First-principles data

When an Al adatom on monolayer 1H-MoS2 (free-standing, one S vacancy in the upper face) under 6% biaxial tension (where it lands from above) is calculated with r2SCAN+rVV10 (remark: this method missed its lab check), the out-of-plane position relative to the sheet center plane is 1.15 Å.

We ran r2SCAN+rVV10 on one Mo atom on free-standing monolayer 1H-WSe2 with two neighbouring Se vacancies in the upper face (where it lands from below) (remark: this method missed its lab check) and found that its out-of-plane position relative to the sheet center plane is -3.53 Å.